According to r2SCAN+rVV10, La4InGa3O12 in P-1 has a formation energy of -2.98 eV per atom.
According to MACE-MPA-0 (machine-learned potential), Ba5Sb2OSe in P4/mmm has a formation energy of -1.60 eV per atom.